{"compound": "monoclinic RuGa", "space_group": "C2/m, monoclinic", "method": "DFT (r2SCAN)", "reflectance at a wavelength of 450 nm [%]": 62, "reflectance at a wavelength of 550 nm [%]": 59, "reflectance at a wavelength of 633 nm [%]": 61, "reflectance at a wavelength of 650 nm [%]": 61}
{"compound": "rhombohedral Y₈PtGe₃Te₄", "space_group": "R3̄m, rhombohedral", "method": "r2SCAN+rVV10", "reflectance at a wavelength of 450 nm [%]": 35, "reflectance at a wavelength of 550 nm [%]": 34, "reflectance at a wavelength of 633 nm [%]": 37, "reflectance at a wavelength of 650 nm [%]": 37}
{"compound": "Sr2CaAu6", "space_group": "P6/mmm", "method": "DFT (r2SCAN)", "reflectance at a wavelength of 450 nm [%]": 37, "reflectance at a wavelength of 550 nm [%]": 49, "reflectance at a wavelength of 633 nm [%]": 44, "reflectance at a wavelength of 650 nm [%]": 44}
{"compound": "tetragonal La₂Pd₄Ga₃Al", "space_group": "P4̄m2, tetragonal", "method": "DFT (r2SCAN)", "reflectance at a wavelength of 450 nm [%]": 44, "reflectance at a wavelength of 550 nm [%]": 58, "reflectance at a wavelength of 633 nm [%]": 62, "reflectance at a wavelength of 650 nm [%]": 62}
{"compound": "hexagonal SrPt₄B", "space_group": "P6/mmm, hexagonal", "method": "DFT (r2SCAN)", "reflectance at a wavelength of 450 nm [%]": 49, "reflectance at a wavelength of 550 nm [%]": 57, "reflectance at a wavelength of 633 nm [%]": 57, "reflectance at a wavelength of 650 nm [%]": 56}
{"compound": "Ag5Zn2", "space_group": "C2/c", "method": "DFT (r2SCAN)", "reflectance at a wavelength of 450 nm [%]": 79, "reflectance at a wavelength of 550 nm [%]": 90, "reflectance at a wavelength of 633 nm [%]": 92, "reflectance at a wavelength of 650 nm [%]": 92}
{"compound": "orthorhombic HfPd", "space_group": "Cmcm, orthorhombic", "method": "DFT (r2SCAN)", "reflectance at a wavelength of 450 nm [%]": 45, "reflectance at a wavelength of 550 nm [%]": 53, "reflectance at a wavelength of 633 nm [%]": 54, "reflectance at a wavelength of 650 nm [%]": 55}
{"compound": "ZrTiCo2", "space_group": "Cmcm", "method": "DFT (r2SCAN)", "reflectance at a wavelength of 450 nm [%]": 52, "reflectance at a wavelength of 550 nm [%]": 48, "reflectance at a wavelength of 633 nm [%]": 48, "reflectance at a wavelength of 650 nm [%]": 47}
{"compound": "monoclinic Sr₂AuSb₂", "space_group": "C2/m, monoclinic", "method": "r2SCAN+rVV10", "reflectance at a wavelength of 450 nm [%]": 41, "reflectance at a wavelength of 550 nm [%]": 45, "reflectance at a wavelength of 633 nm [%]": 41, "reflectance at a wavelength of 650 nm [%]": 41}
{"compound": "Pd7Cu2Ag3", "space_group": "Fmmm", "method": "DFT (r2SCAN)", "reflectance at a wavelength of 450 nm [%]": 56, "reflectance at a wavelength of 550 nm [%]": 62, "reflectance at a wavelength of 633 nm [%]": 64, "reflectance at a wavelength of 650 nm [%]": 65}
{"compound": "orthorhombic BaSrAuSi₃", "space_group": "Fmmm, orthorhombic", "method": "DFT (r2SCAN)", "reflectance at a wavelength of 450 nm [%]": 41, "reflectance at a wavelength of 550 nm [%]": 42, "reflectance at a wavelength of 633 nm [%]": 39, "reflectance at a wavelength of 650 nm [%]": 39}
{"compound": "monoclinic Cu₂Si", "space_group": "Cm, monoclinic", "method": "DFT (r2SCAN)", "reflectance at a wavelength of 450 nm [%]": 66, "reflectance at a wavelength of 550 nm [%]": 67, "reflectance at a wavelength of 633 nm [%]": 65, "reflectance at a wavelength of 650 nm [%]": 64}
{"compound": "tetragonal Ca₂Pd₄CuAs₃", "space_group": "P4̄m2, tetragonal", "method": "DFT (r2SCAN)", "reflectance at a wavelength of 450 nm [%]": 47, "reflectance at a wavelength of 550 nm [%]": 51, "reflectance at a wavelength of 633 nm [%]": 51, "reflectance at a wavelength of 650 nm [%]": 50}
{"compound": "tetragonal CaCoPN", "space_group": "P4/nmm, tetragonal", "method": "DFT (r2SCAN)", "reflectance at a wavelength of 450 nm [%]": 31, "reflectance at a wavelength of 550 nm [%]": 30, "reflectance at a wavelength of 633 nm [%]": 25, "reflectance at a wavelength of 650 nm [%]": 24}
{"compound": "tetragonal La₂MgCu₂", "space_group": "P4/mbm, tetragonal", "method": "DFT (r2SCAN)", "reflectance at a wavelength of 450 nm [%]": 45, "reflectance at a wavelength of 550 nm [%]": 51, "reflectance at a wavelength of 633 nm [%]": 60, "reflectance at a wavelength of 650 nm [%]": 63}
{"compound": "tetragonal Sc₂TiInN", "space_group": "P4/mmm, tetragonal", "method": "DFT (r2SCAN)", "reflectance at a wavelength of 450 nm [%]": 51, "reflectance at a wavelength of 550 nm [%]": 52, "reflectance at a wavelength of 633 nm [%]": 47, "reflectance at a wavelength of 650 nm [%]": 47}
{"compound": "monoclinic MgPd₄Sb", "space_group": "C2/m, monoclinic", "method": "DFT (r2SCAN)", "reflectance at a wavelength of 450 nm [%]": 48, "reflectance at a wavelength of 550 nm [%]": 53, "reflectance at a wavelength of 633 nm [%]": 58, "reflectance at a wavelength of 650 nm [%]": 59}
{"compound": "YZnAlGe2", "space_group": "P3m1", "method": "DFT (r2SCAN)", "reflectance at a wavelength of 450 nm [%]": 52, "reflectance at a wavelength of 550 nm [%]": 43, "reflectance at a wavelength of 633 nm [%]": 45, "reflectance at a wavelength of 650 nm [%]": 46}
{"compound": "tetragonal HfTi₂Pt₉", "space_group": "P4/mmm, tetragonal", "method": "DFT (r2SCAN)", "reflectance at a wavelength of 450 nm [%]": 60, "reflectance at a wavelength of 550 nm [%]": 62, "reflectance at a wavelength of 633 nm [%]": 60, "reflectance at a wavelength of 650 nm [%]": 59}
{"compound": "triclinic Pd₂CuZn₈", "space_group": "P1̄, triclinic", "method": "DFT (r2SCAN)", "reflectance at a wavelength of 450 nm [%]": 60, "reflectance at a wavelength of 550 nm [%]": 65, "reflectance at a wavelength of 633 nm [%]": 66, "reflectance at a wavelength of 650 nm [%]": 67}
{"compound": "monoclinic Rh₂Al₈Si", "space_group": "C2/m, monoclinic", "method": "DFT (r2SCAN)", "reflectance at a wavelength of 450 nm [%]": 63, "reflectance at a wavelength of 550 nm [%]": 59, "reflectance at a wavelength of 633 nm [%]": 59, "reflectance at a wavelength of 650 nm [%]": 58}
{"compound": "V3Pd4", "space_group": "P6/mmm", "method": "DFT (r2SCAN)", "reflectance at a wavelength of 450 nm [%]": 60, "reflectance at a wavelength of 550 nm [%]": 61, "reflectance at a wavelength of 633 nm [%]": 60, "reflectance at a wavelength of 650 nm [%]": 62}
{"compound": "Ba3Cu2", "space_group": "P4/mbm", "method": "DFT (r2SCAN)", "reflectance at a wavelength of 450 nm [%]": 45, "reflectance at a wavelength of 550 nm [%]": 56, "reflectance at a wavelength of 633 nm [%]": 57, "reflectance at a wavelength of 650 nm [%]": 58}
{"compound": "CrAl7", "space_group": "Fm-3m", "method": "DFT (r2SCAN)", "reflectance at a wavelength of 450 nm [%]": 71, "reflectance at a wavelength of 550 nm [%]": 77, "reflectance at a wavelength of 633 nm [%]": 75, "reflectance at a wavelength of 650 nm [%]": 74}